Simulation summary

crystal  symmetry  system  theory  remark  result
rutile GeO₂  P4₂/mnm, no. 136  F_O-N_O complex, minimum-energy configuration at every charge state  DFT-HSE06  the supercell may bias an open shell's anisotropy; not checked against measurements  change in formation energy at a hydrostatic volume change of -1.5% (charge +1, Fermi level at the valence band top) 87 meV; change in formation energy at a hydrostatic volume change of +1.5% (charge +1, Fermi level at the valence band top) -88 meV; change in formation energy at -2% biaxial strain in the (001) plane (charge +1, Fermi level at the valence band top) 113 meV; change in formation energy at +2% biaxial strain in the (001) plane (charge +1, Fermi level at the valence band top) -132 meV; change in formation energy at -1% strain under uniaxial stress along [100] (charge +1, Fermi level at the valence band top) 9 meV; change in formation energy at +1% strain under uniaxial stress along [100] (charge +1, Fermi level at the valence band top) -24 meV
a-InGaZnO (In:Ga:Zn = 3:1:1)  -  O atom (bonded to 3 In and 1 Ga; 2.98 Å from the defect) at an O vacancy holding two H (charge 0; as two H on metals; the missing O was bonded to 2 In and 2 Zn; nearest metals Zn at 1.9 Å, In at 2.2 Å, Zn at 2.5 Å, In at 2.5 Å and Zn at 3.0 Å)  DFT-r2SCAN  such values missed their lab check; a learned potential made the glass  quadrupole coupling C_Q of ¹⁷O -1.52 MHz; field-gradient asymmetry η 0.64